Computed values

As measured, unstrained ZrSiO4 (zircon, I41/amd) has a thermal conductivity of 6.1 W/(m K) (ceramic), a thermal conductivity of 0.0401 W/(cm K) (single crystal, in the basal plane, 318.7 K, natural crystal with some impurity) and a thermal conductivity of 4.05 W/(m K) (single crystal, along c, 311 K, natural mineral, high vacuum apparatus).
Q: What does PET-OMat-S+D3(BJ) (machine-learned potential) give for ZrSiO4 [I41/amd] (+2% biaxial strain in the (110) plane)?
A: The mean lattice thermal conductivity at 300 K is 15.96 W/(m K), the lattice thermal conductivity across the c axis at 300 K is 15.04 W/(m K), the lattice thermal conductivity along the c axis at 300 K is 17.80 W/(m K) and the mean lattice thermal conductivity at 300 K with a single isotope of each element is 16.23 W/(m K).

Q: What does PET-MAD-S 1.6 (machine-learned potential) give for ordered AlP0.5Sb0.5 [R3m, #160] (under an applied pressure of 2 GPa)?
A: The mean lattice thermal conductivity at 300 K is 21.66 W/(m K), the lattice thermal conductivity across the c axis at 300 K is 26.82 W/(m K) and the mean lattice thermal conductivity at 300 K with a single isotope of each element is 21.84 W/(m K).